We ran HISS on a cubic NiSeS(001) slab (space group P2_13, #198) (5.7 Å thick layer) and found that its VBM depth below vacuum is 6.39 eV.